{"formula": "TiNi₂Al₅", "sg": "I4/mmm", "xc": "DFT (LDA)", "average DOS within approximately ±0.4 eV of the Fermi level [states/eV per atom]": 0.327}
{"formula": "ScTe", "sg": "P6₃/mmc", "case": "Pb on the Sc site (PbSc), substitution level 1/16", "xc": "TM", "average DOS within approximately ±0.4 eV of the Fermi level [states/eV per atom]": 0.644}
{"formula": "Pd₅Al₃", "sg": "Pbam", "xc": "optB86b-vdW", "average DOS within approximately ±0.4 eV of the Fermi level [states/eV per atom]": 0.327}
{"formula": "L10 AuCu", "case": "In on the Au site (InAu), substitution level 1/16", "xc": "DFT-PBEsol", "average DOS within approximately ±0.4 eV of the Fermi level [states/eV per atom]": 0.303}
{"formula": "Sn₂Si₆C₇Ge", "sg": "Cm", "case": "neutral Sn-on-Si antisite (SnSi) (site 4 of 6), simulation box of 32 atoms", "xc": "DFT-r2SCAN", "average DOS within approximately ±0.4 eV of the Fermi level [states/eV per atom]": 0.055}
{"formula": "MgScPd₆", "sg": "P4/mmm", "xc": "DFT-HSE06", "average DOS within approximately ±0.4 eV of the Fermi level [states/eV per atom]": 0.584}
{"formula": "Ca₆Ag₁₆N", "sg": "Im3̄m", "xc": "r2SCAN+D3(BJ)-ATM", "average DOS within approximately ±0.4 eV of the Fermi level [states/eV per atom]": 0.353}
{"formula": "Pd₉Au₂Zn", "sg": "P4/mmm", "case": "neutral interstitial N (Nᵢ), simulation box of 24 atoms", "xc": "DFT (LDA)", "remark": "doubtful", "average DOS within approximately ±0.4 eV of the Fermi level [states/eV per atom]": 0.900}